formula  space group  functional  result
Sr2MgNi3As4  P-4m2, tetragonal  r2SCAN meta-GGA  distance between the nearest nickel and arsenic atoms 2.40 Å; distance between the nearest magnesium and arsenic atoms 2.60 Å; distance between the nearest strontium and arsenic atoms 3.21 Å
Sr2CdPtO6  P2_1/c, monoclinic  r2SCAN meta-GGA  net magnetic moment μ 0.2 Bohr magnetons per atom
MgMn3TiO8  P1, triclinic  r2SCAN+U  electron effective mass m_e* at 18° from a 1.1 m0; effective electron mass at 11° to the [111] direction 2.4 m0; effective electron mass at 17° to the [1−11] direction 10 m0
In2O3 (indium sesquioxide)  Pbcn, orthorhombic  r2SCAN meta-GGA  stiffness matrix element C44 64.0 GPa; stiffness matrix element C55 78.6 GPa; stiffness matrix element C66 82.8 GPa
ZrTi5Rh6  Cmmm, orthorhombic  r2SCAN meta-GGA  EFG tensor eigenvalue V_zz for Zr -4.19 ×10²¹ V/m²; Zr quadrupolar asymmetry parameter η_Q 0.10; Zr quadrupolar coupling magnitude 17.9 MHz; highest pure quadrupole resonance frequency of zirconium 5.34 MHz
Na3Tl3CoBr8  R-3m  r2SCAN+U+rVV10  spacing between the uppermost valence band and the next one of like spin 0.28 eV
Mn5CuAl6  Cmmm, orthorhombic  r2SCAN meta-GGA  average QTAIM atomic volume of Mn 15.7 Å^3; average QTAIM atomic volume of Cu 17.0 Å^3; average QTAIM atomic volume of Al 11.6 Å^3
Cs2CrU2S6  C2/m, monoclinic  HSE06 hybrid DFT  calculated direct gap E_g^dir 1.49 eV
Ba2Eu2BiAsO  I4mm  r2SCAN+rVV10  Bi quadrupolar coupling magnitude 24.8 MHz; highest pure quadrupole resonance frequency of bismuth 4.13 MHz; EFG tensor eigenvalue V_zz for As -1.34 ×10²¹ V/m²; As quadrupolar asymmetry parameter η_Q 0.00; As quadrupolar coupling magnitude 10.1 MHz; highest pure quadrupole resonance frequency of arsenic 5.05 MHz
C7H4BClF3KO  P21/c  r2SCAN+rVV10  E above hull 260 meV per atom; atomisation energy per atom 5.23 eV per atom; density 1.88 g/cm^3
Mg2Zn4Ga3  P-1, triclinic  r2SCAN meta-GGA  width of the hyperbolic region 0.00 eV; avg. Im ε_inter for λ from 800 to 2500 nm 59
CuZnO(AsO4)  Pnnm, orthorhombic  r2SCAN meta-GGA  number of electrons in occupied 4p states per As atom 1.2; normalized first moment of the occupied As 4p projected density of states about the VBM -5.16 eV; number of electrons in occupied 2p states per O atom 5.0; normalized first moment of the occupied O 2p projected density of states about the VBM -3.09 eV
CaGe2P2  P4_2mc, tetragonal  r2SCAN shifted to the HSE06 gap  calculated offset of the absorption onset above the band gap 1.12 eV; photon energy at which the direct absorption coefficient reaches 10 μm⁻¹ 2.31 eV; coefficient of direct absorption for 589 nm light 2.6 per μm; ideal solar cell efficiency for a 0.5 μm thick absorber with direct absorption only 8.7 %
Ba2SiS  Cmcm, orthorhombic  r2SCAN+rVV10  interband imaginary permittivity ε″ at 0.5 eV 2.7; interband imaginary permittivity ε″ at 0.75 eV 6.6; interband imaginary permittivity ε″ at 1 eV 8.4; interband imaginary permittivity ε″ at 1.25 eV 4.2; interband imaginary permittivity ε″ at 1.5 eV 4.7; interband imaginary permittivity ε″ at 2 eV 4.4
ScAlF6  Fm-3m  r2SCAN meta-GGA  incompressibility 115 GPa
Zn3Al2Cr12Se24  I-4m2, tetragonal  r2SCAN meta-GGA  mean atoms-in-molecules (AIM) charge on Zn 0.84 e; mean atoms-in-molecules (AIM) charge on Al 2.21 e; mean atoms-in-molecules (AIM) charge on Cr 1.28 e; mean atoms-in-molecules (AIM) charge on Se -0.93 e
YMg4Au5  P4/mmm  r2SCAN meta-GGA  unscreened plasma energy of the conduction electrons 6.91 eV; minimum principal-axis bare plasma energy ħω_p,min 6.46 eV; Q_LSP (−ε′/ε″) at 633 nm 1.1; solar-weighted absorptance of an optically thick sample 20 %; visible transmittance T_vis at a film thickness of 10 nm 26 %; width of the hyperbolic region 0.00 eV
Cu5As  Cmme  r2SCAN meta-GGA  Cu 3d projected DOS at the Fermi level (states/eV per Cu atom) 0.089; As 4s projected DOS at the Fermi level (states/eV per As atom) 0.063; As 4p projected DOS at the Fermi level (states/eV per As atom) 0.36
C25H34O3  P1, triclinic  r2SCAN+rVV10 shifted to the HSE06 gap  zero-frequency electronic refractive index 1.66; ε_∞ 2.74; refractive index at 589 nm 1.68; double refraction at long wavelengths 0.090; double refraction for 589 nm light 0.100; Abbe number (ν_d) 40
Na3TlPa2Te6  C2/m, monoclinic  r2SCAN+rVV10  E above hull 46 meV per atom; atomisation energy per atom 3.89 eV per atom; density 6.22 g/cm^3; E_form (SOC) -0.996 eV per atom
CePt3Si  P4mm, tetragonal  r2SCAN meta-GGA  average volume per atom 18 Å^3/atom
Rb5PSe4Cl2  Amm2, orthorhombic  r2SCAN+rVV10  average volume per atom 36 Å^3/atom
CoNiIr  Imm2  r2SCAN meta-GGA  real part of the dielectric constant at a wavelength of 633 nm -13; absorptive part ε_2 of the complex permittivity for 633 nm light 30
SrRuO4F  C2/m, monoclinic  HSE06 hybrid DFT  largest sphere-integrated Ru moment magnitude 0.37 μB; largest sphere-integrated O moment magnitude 0.15 μB
MgInSn2  Cmcm  r2SCAN meta-GGA  number of electrons in occupied 5p states per Sn atom 2.7; occupied Sn 5p band centre relative to E_F -2.86 eV
NiTa8Se8  Pnma, orthorhombic  r2SCAN meta-GGA  distance between the nearest nickel and tantalum atoms 2.47 Å; distance between the nearest tantalum and selenium atoms 2.58 Å
K5HBr4  I4/mmm  r2SCAN+rVV10 shifted to the HSE06 gap  zero-frequency electronic refractive index 1.61; ε_∞ 2.58; refractive index at 589 nm 1.63; double refraction at long wavelengths 0.005; double refraction for 589 nm light 0.007; Abbe number (ν_d) 30
LaAg2Zn3  P6/mmm  r2SCAN meta-GGA  CIELAB lightness 84; a* -5; color parameter b* 7; chroma C* 8
MoMnIr2  P4/mmm, tetragonal  r2SCAN meta-GGA  real part of the dielectric constant at a wavelength of 633 nm 8.9; absorptive part ε_2 of the complex permittivity for 633 nm light 47
Hf3RuCu2  P4/mmm, tetragonal  r2SCAN meta-GGA  number of electrons in occupied 5d states per Hf atom 3.1; occupied Hf 5d band centre relative to E_F -2.54 eV; number of electrons in occupied 4d states per Ru atom 7.4; occupied Ru 4d band centre relative to E_F -2.96 eV; number of electrons in occupied 3d states per Cu atom 9.6; occupied Cu 3d band centre relative to E_F -3.54 eV
La2NiAg  P2_1/m, monoclinic  r2SCAN meta-GGA  width of the hyperbolic region 0.00 eV; avg. Im ε_inter for λ from 800 to 2500 nm 37
ZnMnIn2O6  R3, rhombohedral  r2SCAN+U  m*_DOS (electrons) 3.3 m0; effective DOS N_c (T = 300 K) 1.5e+20 per cm³; E(next same-spin CB) − E(lowest CB) 0.58 eV; energy of the opposite-spin conduction band minimum above the CBM 0.79 eV; m_h* 4.8 m0; valence-band density-of-states effective mass 10 m0